Ti2W2C3 (C2/m), (001) surface, 5.1 Å film | SOGGA (remark: doubtful: it includes the strain energy of another functional's geometry) | γ_surf 3.08 J m-2
Rb4KH5 (R-3m), (11-20) surface, 8.3 Å film | SCAN (remark: doubtful: it includes the strain energy of another functional's geometry) | γ_surf 0.29 J m-2
plumbic oxide (PbO₂) (#12), (100) face, 7.8 Å film | DFT (PBEsol) | γ_surf 0.68 J m-2
Bi₄In₅Sn₂ (#10), (001) face, 11.0 Å film | WC (remark: doubtful: it includes the strain energy of another functional's geometry) | γ_surf 0.38 J m-2
In4NP2As (Cm), (010) surface, 10.1 Å film | SG4 (remark: doubtful: it includes the strain energy of another functional's geometry) | γ_surf 0.53 J m-2
AuHf₂Ta (#123), (110) face, 11.8 Å film | DFT (PBEsol) | γ_surf 2.03 J m-2
Ni₂PtRu (#119), (100) face, 3.6 Å film | HISS (remark: doubtful: it includes the strain energy of another functional's geometry) | γ_surf 1.00 J m-2
wurtzite indium monobismuthide, (11-20) face, 7.1 Å film | DFT (PBEsol) | γ_surf 0.30 J m-2
N₂TaY (#194), (11-20) face, 7.9 Å film | DFT (PBEsol) | γ_surf 2.57 J m-2
Ca₂O₈SnTi₂ (#12), (110) face, 15.8 Å film | rigid-ion Morse (force field) | γ_surf 1.19 J m-2
H₄MgSr (#36), (010) face, 6.6 Å film | MACE-MPA-0 (machine-learned potential) | γ_surf 0.46 J m-2
MoTi₄ (#11), (100) face, 8.9 Å film | EAM (force field) (remark: doubtful) | γ_surf 1.69 J m-2
C₂GeInTi₄ (#187), (11-20) face, 6.2 Å film | N12 (remark: doubtful: it includes the strain energy of another functional's geometry) | γ_surf 2.42 J m-2
As₂BaCdSr (#36), (100) face, 6.7 Å film | TM (remark: doubtful: it includes the strain energy of another functional's geometry) | γ_surf 0.94 J m-2
HfInIr₂ (#139), (100) face, 4.3 Å film | DFT (r2SCAN) | γ_surf 2.03 J m-2
V8Cr (I4/mmm), (100) surface, 8.8 Å film | DFT-LDA (remark: doubtful: it includes the strain energy of another functional's geometry) | γ_surf 2.89 J m-2
Pb3SnSSe3 (Cm), (010) surface, 8.5 Å film | DFT (PBEsol) | γ_surf 0.34 J m-2
Au₂BiSn (#59), (100) face, 8.8 Å film | BLYP (remark: doubtful: it includes the strain energy of another functional's geometry) | γ_surf 0.30 J m-2
Ca3SnSe4 (P4/mmm), (110) surface, 5.9 Å film | r2SCAN+SOC | γ_surf 0.35 J m-2
AgAlHg₂S₄ (#121), (100) face, 11.5 Å film | PET-OMat-S (machine-learned potential) | γ_surf 0.27 J m-2
Ni₈Ru (#139), (110) face, 10.5 Å film | hybrid DFT (HSE06) (remark: doubtful: it includes the strain energy of another functional's geometry) | γ_surf 1.67 J m-2
Al₃RhSc₃Si₂ (#189), (10-10) face, 11.4 Å film | vdW-DF3-opt2 (remark: doubtful: it includes the strain energy of another functional's geometry) | γ_surf 1.70 J m-2
Co₃Fe₂Ni₂ (#160), (11-20) face, 6.2 Å film | DFT (r2SCAN) | γ_surf 2.43 J m-2
Al₆CoGe₂ (#189), (10-10) face, 23.0 Å film | DFT-LDA (remark: doubtful: it includes the strain energy of another functional's geometry) | γ_surf 0.95 J m-2